Simulation summary

Compound, Space group, Case, Theory, Result
SnInAg₅Sb, "Pmm2, No. 25", -, PBEsol, cell parameter a 4.845 angstrom; cell length c 5.179 angstrom; ρ 9.587 g/cc; average nearest-neighbour interatomic distance 2.914 angstrom; shortest Sn nearest-neighbour distance 2.927 angstrom
CrMoS₄, "P6̄m2, No. 187", under biaxial strain of -1.2% in the (0001) plane, PBE+D3(BJ), cell parameter a 3.050 angstrom; cell length c 12.03 angstrom; ρ 4.733 g/cc; average nearest-neighbour interatomic distance 2.333 angstrom; shortest Mo nearest-neighbour distance 2.380 angstrom; maximum first-shell Mo–neighbour separation r_max 2.380 angstrom
Ga₃PbCo₃Mn, "R3, No. 146", under biaxial strain of -2% in the (0001) plane, PBEsol, cell parameter a 6.623 angstrom; cell length c 8.607 angstrom; ρ 9.876 g/cc; average nearest-neighbour interatomic distance 2.420 angstrom; shortest Pb nearest-neighbour distance 2.589 angstrom; maximum first-shell Pb–neighbour separation r_max 3.051 angstrom
Ga₃InSe₃S, "P3m1, No. 156", at p = 4 GPa, PBE+D3(BJ), cell parameter a 3.702 angstrom; cell length c 15.15 angstrom; ρ 5.476 g/cc; average nearest-neighbour interatomic distance 2.451 angstrom; shortest Ga nearest-neighbour distance 2.361 angstrom; maximum first-shell Ga–neighbour separation r_max 2.567 angstrom
SnIn₂CuO₆, "P6̄m2, No. 187", at p = 20 GPa, r2SCAN, cell parameter a 3.435 angstrom; cell length c 11.17 angstrom; ρ 7.388 g/cc; average nearest-neighbour interatomic distance 1.957 angstrom; shortest Cu nearest-neighbour distance 1.867 angstrom; maximum first-shell Cu–neighbour separation r_max 1.983 angstrom
NbTiPb₂O₆, "P4/mmm, No. 123", -, PBEsol, cell parameter a 3.984 angstrom; cell length c 7.962 angstrom; ρ 8.555 g/cc; average nearest-neighbour interatomic distance 2.131 angstrom; shortest O nearest-neighbour distance 1.973 angstrom; maximum first-shell O–neighbour separation r_max 2.008 angstrom
Sc12MnCoTe4, P-62m, at 6 GPa, PBEsol, cell parameter a 7.472 angstrom; cell length c 7.291 angstrom; ρ 5.481 g/cc; average nearest-neighbour interatomic distance 2.745 angstrom; shortest Co nearest-neighbour distance 2.537 angstrom; maximum first-shell Co–neighbour separation r_max 2.537 angstrom
SrK₄Se₂F₂, "P4/mmm, No. 123", -, PBE+D3(BJ), cell parameter a 4.703 angstrom; cell length c 14.62 angstrom; ρ 2.258 g/cc; average nearest-neighbour interatomic distance 2.765 angstrom; shortest K nearest-neighbour distance 2.515 angstrom; maximum first-shell K–neighbour separation r_max 2.515 angstrom